[r²SCAN+rVV10] α-cristobalite SiO2(101) with 4.9 single silanols per nm², band of the O-H stretch of OH bonded to Si (2 modes per cell) at the reacting site before the step Hf-O-H* + HfCl4 → Hf-O-HfCl3* + HCl (earlier: HfCl4 binds at O-H and loses Cl as HCl, then H2O replaces the grafted group's Cl with OH, releasing HCl (three times)), 1.6 nm² cell (remark: such values missed their lab check in r2SCAN+rVV10): intensity-weighted average harmonic wavenumber = 3784 cm^-1, Morse-estimated fundamental ν01 = 3595 cm^-1, harmonic wavenumber after deuteration (H → D) = 2756 cm^-1